First-principles data

compound & system & method & remark & result \\
\hline
diamond (Fd-3m) with Ge_C defects at a concentration of 2.8×10²¹ cm⁻³ (site fraction 1.56%) & neutral dopants in a periodic supercell, undoped r2SCAN lattice parameters, without SOC & TASK on r²SCAN geometries & not checked against measurements & E$_V$(doped) − E$_V$(undoped) with the host cores aligned 0.211 eV; Bloch spectral weight of the VB edge 91 %; Ge character of the VBM 5.4 %; conduction-band shift ΔE$_c$ relative to the undoped crystal, aligned at the host cores -0.008 eV; fraction of spectral weight preserved at the conduction band edge 95 %; Ge contribution to the conduction band minimum 3.4 % \\
InGaZnO$_4$:Pb (R3m, 25% substitution on the Zn site, [Pb] = 3.1×10²¹ cm⁻³) & gallium and zinc occupying different crystal layers, neutral dopant superlattice, r2SCAN cell parameters of the undoped host, site symmetry m (C$_s$), SOC excluded & HSE06 on r²SCAN geometries & not checked against measurements; the host is distorted throughout the cell & E$_V$(doped) − E$_V$(undoped) with the host cores aligned -0.262 eV; Bloch spectral weight of the VB edge 68 %; Pb character of the VBM 0.8 % \\
F-43m InSb host with magnesium incorporated at 1.56% of the indium lattice positions (2.3×10²⁰ cm⁻³) & periodically repeated neutral impurity, at the pure host's r2SCAN+rVV10 lattice constants, SOC not included & LAK on r²SCAN geometries & not checked against measurements & E$_V$(doped) − E$_V$(undoped) with the host cores aligned 0.019 eV; Bloch spectral weight of the VB edge 99 %; Mg character of the VBM 0.1 %; conduction-band shift ΔE$_c$ relative to the undoped crystal, aligned at the host cores 0.042 eV; fraction of spectral weight preserved at the conduction band edge 98 %; Mg contribution to the conduction band minimum 0.1 % \\
2H-MoTe2 (P63/mmc) with Se on 1% of the Te sites (2.6×10²⁰ cm⁻³) & bulk layered crystal, periodic array of neutral dopants, at the undoped r2SCAN+rVV10 lattice, no spin-orbit coupling & r²SCAN on r²SCAN+rVV10 geometries & not checked against measurements & E$_V$(doped) − E$_V$(undoped) with the host cores aligned 0.003 eV; Bloch spectral weight of the VB edge 100 %; Se character of the VBM 0.3 %; conduction-band shift ΔE$_c$ relative to the undoped crystal, aligned at the host cores 0.004 eV; fraction of spectral weight preserved at the conduction band edge 100 %; Se contribution to the conduction band minimum 0.2 % \\
H-doped MgZnO$_2$ (Pmc2₁), 3.12% H_O, 1.3×10²¹ cm⁻³ & ordered alloy, periodic array of neutral dopants, site beside 2 Mg and 2 Zn, at the undoped r2SCAN lattice, site symmetry m, no spin-orbit coupling & r2SCAN meta-GGA & not checked against measurements; another form is close in energy, and other methods may prefer it & E$_V$(doped) − E$_V$(undoped) with the host cores aligned -0.054 eV; Bloch spectral weight of the VB edge 87 %; H character of the VBM 0.0 %; conduction-band shift ΔE$_c$ relative to the undoped crystal, aligned at the host cores 0.174 eV; fraction of spectral weight preserved at the conduction band edge 95 %; H contribution to the conduction band minimum 2.9 % \\
Zn2SnO4 (P4122) with Cl on 6.25% of the O sites (3.1×10²¹ cm⁻³) & periodic array of neutral dopants, site beside 3 Zn and 1 Sn, at the undoped r2SCAN lattice, no spin-orbit coupling & HSE06 on r²SCAN geometries & not checked against measurements & E$_V$(doped) − E$_V$(undoped) with the host cores aligned -0.085 eV; Bloch spectral weight of the VB edge 86 %; Cl character of the VBM 2.4 %; conduction-band shift ΔE$_c$ relative to the undoped crystal, aligned at the host cores -0.300 eV; fraction of spectral weight preserved at the conduction band edge 95 %; Cl contribution to the conduction band minimum 2.7 % \\